{"formula": "Bi3SbTe6", "case": "free-standing 2D crystal, +0.8% in-plane biaxial strain", "xc": "HSE06@PBE", "ionization potential (IP) [eV]": 5.55}
{"formula": "BiSb3S6", "case": "free-standing 2D crystal, uniaxial strain of +0.5% in the sheet plane, transverse to the shortest primitive vector", "xc": "DFT-PBE", "remark": "doubtful", "ionization potential (IP) [eV]": 5.42}
{"formula": "MoSSe", "case": "free-standing 2D crystal, uniaxial strain of +1.5% in the sheet plane, transverse to the shortest primitive vector", "xc": "DFT-PBE", "remark": "doubtful", "ionization potential (IP) [eV]": 5.96}
{"formula": "ordered In0.5Ga0.5S0.25Se0.75", "case": "free-standing 2D crystal", "xc": "DFT-PBEsol", "remark": "doubtful", "ionization potential (IP) [eV]": 5.99}
{"formula": "Nb2HfMoS4Se4", "case": "free-standing 2D crystal", "xc": "DFT-PBE", "remark": "doubtful", "ionization potential (IP) [eV]": 5.80}
{"formula": "ZrPtS4", "case": "free-standing 2D crystal, uniaxial strain of +1% in the sheet plane, transverse to the shortest primitive vector", "xc": "DFT-PBEsol", "ionization potential (IP) [eV]": 5.98}
{"formula": "W3MoS7Te", "case": "sheet, +2.4% biaxial strain in its plane", "xc": "DFT-r2SCAN", "remark": "doubtful", "ionization potential (IP) [eV]": 5.28}
{"formula": "W2S3Se", "case": "sheet", "xc": "DFT-PBE", "remark": "doubtful", "ionization potential (IP) [eV]": 5.75}
{"formula": "Bi3Sb3SeS2Te6", "case": "free-standing 2D crystal, -1.6% in-plane biaxial strain", "xc": "HSE06@PBE", "remark": "doubtful", "ionization potential (IP) [eV]": 4.82}
{"formula": "ordered GeS0.25Se0.25Te0.5", "case": "free-standing 2D crystal, +1% in-plane biaxial strain", "xc": "DFT (LDA)", "ionization potential (IP) [eV]": 4.45}
{"formula": "BiAsSTe2", "case": "free-standing 2D crystal, lattice fixed to that of BiSbSTe2", "xc": "HSE06@PBE", "remark": "doubtful", "ionization potential (IP) [eV]": 5.68}
{"formula": "GeS", "case": "free-standing 2D crystal", "xc": "DFT-PBE", "ionization potential (IP) [eV]": 5.07}